First-principles data

formula	system	theory	remark	mean optical permittivity
tetragonal ZrO2 (P42/nmc) doped with carbon on 1.56% of the anion sites, charge-balanced by oxygen vacancies on 1.56% of the O sites	relaxed lattice, Zr32CO62 simulation cell	r²SCAN+rVV10	not checked against measurements	5.25
monoclinic (P21/c) Hf0.5Zr0.5O2 where La and Ti occupy 12.5% and 6.25% of the cation sites and compensating vacancies occupy 3.12% of the O sites	relaxed lattice parameters and positions (zero stress), one Hf13Zr13La4Ti2O62 SQS, no configurational averaging	LDA	not checked against measurements	5.20
P21/c Hf0.5Zr0.5O2 with 3.12% of the cations replaced by Ca and 3.12% by W	relaxed lattice parameters and positions (zero stress), one Hf15Zr15CaWO64 SQS, no configurational averaging	r²SCAN	not checked against measurements	4.74
tetragonal (P42/nmc) HfO2 with Ba on 6.25% of the cation sites and Ta on 12.5% of the cation sites	stress-free, one quasi-random Hf26Ta4Ba2O64 cell	r²SCAN+rVV10	not checked against measurements; the tetragonal cell is distorted, and is tetragonal only on average	4.81
Sc/P co-doped tetragonal Hf0.5Zr0.5O2 (P42/nmc) with 6.25% Sc and 6.25% P on the cation sites	relaxed lattice parameters and positions (zero stress), one Hf14Zr14Sc2P2O64 SQS, no configurational averaging	r²SCAN+rVV10	not checked against measurements; the tetragonal cell is distorted, and is tetragonal only on average; the cell is held, and may deform if free	4.75
Hf0.25Zr0.75O2:Ca (6.25 cat%) in the monoclinic P21/c phase with compensating V_O on 3.12% of sites	relaxed lattice parameters and positions (zero stress), one Zr23Hf7Ca2O62 SQS, no configurational averaging	r²SCAN	not checked against measurements	4.65
La/Ta co-doped tetragonal Hf0.5Zr0.5O2 (P42/nmc) with 6.25% La and 6.25% Ta on the cation sites	epitaxially strained to the (001) plane of the polar phase at +2% biaxial strain, in its own lowest-energy orientation, single Hf14Zr14La2Ta2O64 SQS	r²SCAN+rVV10	not checked against measurements; the tetragonal cell is distorted, and is tetragonal only on average	4.68
Ti-doped m-Hf0.75Zr0.25O2 (P21/c), 6.25 cat% Ti	relaxed lattice parameters and positions (zero stress), one Hf23Zr7Ti2O64 SQS, no configurational averaging	HSE06	not checked against measurements	4.41
polar orthorhombic (Pca21) ZrO2 with Ge on 3.12% of the cation sites and Ce on 3.12% of the cation sites	relaxed lattice parameters and positions (zero stress), one Zr30GeCeO64 SQS, no configurational averaging	PBEsol	not checked against measurements	5.57
P21/c HfO2 with 6.25% of the cations replaced by Sr and 6.25% by W	relaxed lattice parameters and positions (zero stress), one Hf28Sr2W2O64 SQS, no configurational averaging	r²SCAN+rVV10	not checked against measurements	4.70
polar orthorhombic (Pca21) Hf0.5Zr0.5O2 with Ga on 6.25% of the cation sites and P on 6.25% of the cation sites	relaxed lattice parameters and positions (zero stress), one Hf14Zr14Ga2P2O64 SQS, no configurational averaging	r²SCAN	not checked against measurements	4.67
tetragonal P42/nmc Hf0.5Zr0.5O2 co-doped with Y on 3.12% of cation sites and F on 1.56% of anion sites	relaxed lattice parameters and positions (zero stress), one Zr16Hf15YO63F SQS, no configurational averaging	PBEsol	not checked against measurements	5.32
tetragonal HfO2 (P42/nmc) doped with carbon on 3.12% of the anion sites, charge-balanced by oxygen vacancies on 3.12% of the O sites	relaxed lattice, Hf32C2O60 simulation cell	LDA	not checked against measurements; the tetragonal cell is distorted, and is tetragonal only on average	5.47
Pca2₁ Hf0.25Zr0.75O2 with 6.25% Sr on cation sites, compensated by vacancies on 3.12% of O sites	relaxed lattice parameters and positions (zero stress), one Zr23Hf7Sr2O62 SQS, no configurational averaging	PBEsol	not checked against measurements	5.28
tetragonal P42/nmc Hf0.5Zr0.5O2 co-doped with Sc on 6.25% of cation sites and H on 3.12% of anion sites	relaxed lattice parameters and positions (zero stress), one Hf15Zr15Sc2O62H2 SQS, no configurational averaging	PBEsol	not checked against measurements	5.40
t-ZrO2 (space group P42/nmc) with 3.12% Sr on cation sites, 1.56% compensating V_O and 3.12% uncompensated V_O, each per O site	relaxed lattice parameters and positions (zero stress), one Zr31SrO61 SQS, no configurational averaging	HSE06	not checked against measurements; the tetragonal cell is distorted, and is tetragonal only on average	4.98
Mg/Ta co-doped tetragonal HfO2 (P42/nmc) with 3.12% Mg and 6.25% Ta on the cation sites	relaxed lattice parameters and positions (zero stress), one Hf29Ta2MgO64 SQS, no configurational averaging	LDA	not checked against measurements; the cell is held, and may deform if free	5.21
polar orthorhombic (Pca21) HfO2 with Al on 6.25% of the cation sites and W on 3.12% of the cation sites	relaxed lattice parameters and positions (zero stress), one Hf29Al2WO64 SQS, no configurational averaging	HSE06	not checked against measurements	4.38
monoclinic (P21/c) HfO2 with La on 6.25% of the cation sites and H on 3.12% of the anion sites	stress-free, one quasi-random Hf30La2O62H2 cell	LDA	not checked against measurements	5.01
polar o-Hf0.5Zr0.5O2 co-doped with cation-site Al (6.25%) and anion-site Cl (3.12%)	relaxed lattice parameters and positions (zero stress), one Hf15Zr15Al2O62Cl2 SQS, no configurational averaging	r²SCAN+rVV10	not checked against measurements	4.81
t-phase Hf0.25Zr0.75O2 (P42/nmc) with 3.12% Ba (cation-site basis) and 1.56% compensating O vacancies (O-site basis)	relaxed lattice parameters and positions (zero stress), one Zr24Hf7BaO63 SQS, no configurational averaging	LDA	not checked against measurements; the tetragonal cell is distorted, and is tetragonal only on average	5.46
HfO2:Na (6.25 cat%) in the monoclinic P21/c phase with compensating V_O on 4.69% of sites	relaxed lattice parameters and positions (zero stress), one Hf30Na2O61 SQS, no configurational averaging	PBEsol	not checked against measurements	4.74
Zn/W co-doped tetragonal ZrO2 (P42/nmc) with 6.25% Zn and 6.25% W on the cation sites	relaxed lattice parameters and positions (zero stress), one Zr28Zn2W2O64 SQS, no configurational averaging	r²SCAN	not checked against measurements; the tetragonal cell is distorted, and is tetragonal only on average	5.07
polar orthorhombic (Pca21) HfO2 with Ca on 3.12% of the cation sites and W on 3.12% of the cation sites	relaxed lattice parameters and positions (zero stress), one Hf30CaWO64 SQS, no configurational averaging	HSE06	not checked against measurements	4.44
monoclinic (P21/c) Hf0.5Zr0.5O2 with Sr on 3.12% of the cation sites and W on 3.12% of the cation sites	stress-free, one quasi-random Hf15Zr15SrWO64 cell	r²SCAN	not checked against measurements	4.75
tetragonal P42/nmc ZrO2 co-doped with Y on 6.25% of cation sites and Cl on 3.12% of anion sites	relaxed lattice parameters and positions (zero stress), one Zr30Y2O62Cl2 SQS, no configurational averaging	LDA	not checked against measurements	5.52
HfO2:La (monoclinic P21/c, 12.5 cat.% La, compensating V_O at 3.12% of O sites, dopants sequentially filling adjacent cation planes ⊥ polar-phase c axis)	relaxed lattice, Hf28La4O62 simulation cell	r²SCAN+rVV10	not checked against measurements	4.54
P21/c HfO2 with 6.25% of the cations replaced by Sc and 3.12% by Mo	relaxed lattice parameters and positions (zero stress), one Hf29Sc2MoO64 SQS, no configurational averaging	HSE06	not checked against measurements	4.35
Sc/P co-doped tetragonal HfO2 (P42/nmc) with 3.12% Sc and 3.12% P on the cation sites	relaxed lattice parameters and positions (zero stress), one Hf30ScPO64 SQS, no configurational averaging	PBEsol	not checked against measurements; the tetragonal cell is distorted, and is tetragonal only on average; the cell is held, and may deform if free	5.09
P21/c ZrO2 with N and Cl substituting for 3.12% and 3.12% of the anions respectively	relaxed lattice, Zr32O60N2Cl2 simulation cell	r²SCAN+rVV10	not checked against measurements	5.05
P21/c ZrO2 with 9.38% of the cations replaced by Ga and 9.38% by V	relaxed lattice parameters and positions (zero stress), one Zr26Ga3V3O64 SQS, no configurational averaging	r²SCAN+rVV10	not checked against measurements	5.06
tetragonal P42/nmc Hf0.5Zr0.5O2 co-doped with Y on 12.5% of cation sites and F on 6.25% of anion sites	relaxed lattice parameters and positions (zero stress), one Hf14Zr14Y4O60F4 SQS, no configurational averaging	LDA	not checked against measurements; the cell is held, and may deform if free	5.12